Calculated properties

| formula | symmetry | case | method | remark | result |
|---|---|---|---|---|---|
| Cu | Fm3̄m, No. 225 | decohesion at a (111) layer of phosphorus atoms substituting for copper, 1 P per 4 primitive in-plane unit cells (planar density 4.52 × 10¹⁴ cm⁻²), electrically neutral cell, fracture plane between layers initially 2.06 Å apart | r2SCAN+rVV10 on r2SCAN geometries | not checked against measurements | change in the rigid work of separation per P atom (from the pure crystal's) -0.96 eV; peak traction (in rigid separation, estimated at r2SCAN's peak opening) 19.8 GPa; relative change in the peak traction (from the pure crystal's, estimated at r2SCAN's peak opening) -17.8 % |
| Si | Fd-3m | cleavage through a sheet of P on Si sites in the (100) plane, 1.69 P per nm² or 1 per 4 primitive cells of the plane, neutral cell, cut between atomic planes 1.36 Å apart | r2SCAN | not checked against measurements | change in the rigid work of separation per P atom (from the pure crystal's) -1.81 eV; peak traction (in rigid separation) 31.9 GPa; relative change in the peak traction (from the pure crystal's) -5.4 % |